Calculated properties

crystal & symmetry & case & theory & remark & electron work function [eV] \\
\hline
TiAuAl & I4mm & (100) surface, 8.8 Å film & hybrid DFT (HSE06) & - & 3.75 \\
NbMo2Se6 & Cm & sheet, 2 layers & r²SCAN+D3(BJ) & - & 5.62 \\
Ti2Al3 & - & slab cut parallel to the (100) plane, ≈8-Å-thick layer, film plane {110} in the underlying cubic frame, outermost Al exchanged for Ge & EV93 & - & 3.40 \\
Ba3Pd3Cu & - & (001) film, about 15 Å thick (on the ordered crystal's own axes), with Pt for the outermost Pd & optB88-vdW & - & 1.80 \\
V4Cr & R-3m & (10-11) surface, 6.9 Å film & DFT-PBEsol & - & 3.74 \\
YbFe4Ge2 & P42/mnm & (001) surface, 9.4 Å film & DFT-PBEsol & - & 4.25 \\
Y2PdCuAl4(010) surface & Amm2, #38 & film 4.2 angstroms in thickness & DFT (r2SCAN) & - & 3.81 \\
TiIrPdCu(110) surface & F-43m, #216 & film 10.7 angstroms in thickness & HSE12s & - & 4.48 \\
ZrPd2Al5 & - & slab cut parallel to the (100) plane, roughly 10 angstroms thick, using the ordered phase's crystallographic axes & hybrid DFT (HSE06) & - & 4.52 \\
Ir3Se2Te4(100) surface & C2/m, #12 & film 9.7 angstroms in thickness & hybrid DFT (HSE06) & - & 4.95 \\
TiPdSi(001) surface & Pnma, #62 & film 7.4 angstroms in thickness & r²SCAN+D3(BJ) & - & 4.02 \\
ScHfCuGa(110) surface & F-43m, #216 & film 6.9 angstroms in thickness & DFT (r2SCAN) & - & 3.99 \\
SrPd2InSi(100) surface & P4/nmm, #129 & film 8.7 angstroms in thickness & rev-vdW-DF2 & - & 3.81 \\
Zr2TiCu(110) surface & P4/mmm, #123 & film 8.7 angstroms in thickness & MS-PBEl & - & 3.78 \\
HfTiCu(110) surface & P4/nmm, #129 & film 8.6 angstroms in thickness & DFT (LDA) & - & 3.64 \\
HfTaS3Se & Pm, #6 & free-standing 2D crystal, 2L & HSEsol & doubtful & 5.24 \\
Ti4RuAg(110) surface & P4/mmm, #123 & film 8.5 angstroms in thickness & DFT-PBEsol & - & 4.16 \\
CaPtZn3(110) surface & Cmcm, #63 & film 5.1 angstroms in thickness & DFT (r2SCAN) & - & 3.92 \\
Nb5Au(100) surface & Cmmm, #65 & film 4.6 angstroms in thickness & DFT-PBEsol & - & 4.38 \\
TeO3 & - & Cl at the O position (Cl(O)) in a sheet, site fraction 1/24 & HLE17 & doubtful & 8.63 \\
Hf2TaSi2 & - & slab cut parallel to the (100) plane, ~14 Å thick, indexed on the ordered crystal's axes, outermost Hf replaced by Nb & DFT (r2SCAN) & - & 4.28 \\
PdSe2 & - & slab cut parallel to the (11-20) plane, roughly 8 Å in thickness, outermost Pd sites occupied by Pt & HISS & - & 5.25 \\
La2ScZn(110) surface & P4mm, #99 & film 7.5 angstroms in thickness & r²SCAN+SOC & - & 2.97 \\
Sc4Ir3 & R-3m & (0001) surface, 14.6 Å film & DFT (r2SCAN) & - & 2.86 \\
Ba4AsBr5 & Immm & (100) surface, 7.3 Å film & r²SCAN+rVV10 & - & 2.91 \\
VMoNbS6 & - & sheet & N12 & - & 5.76 \\
SrAu2AgGe & - & (010) film, about 9 Å thick ({100} on the underlying tetragonal axes), with Sn for the outermost Ge & DFT-PBEsol & - & 3.70 \\
PuRu(110) surface & Pm-3m, #221 & film 7.0 angstroms in thickness & DFT (r2SCAN) & doubtful & 3.18 \\
Hf3RhCo2(100) surface & Cmmm, #65 & film 6.7 angstroms in thickness & optPBE-vdW & - & 4.21 \\
Co2GaGe2(0001) surface & P-3m1, #164 & film 4.7 angstroms in thickness & DFT (r2SCAN) & doubtful & 4.92 \\
ScPtAgZn(110) surface & F-43m, #216 & film 11.3 angstroms in thickness & hybrid DFT (HSE06) & - & 4.06 \\
SrCu3Ge2 & C2/m & (100) surface, 14.2 Å film & BEEF-vdW & - & 3.79 \\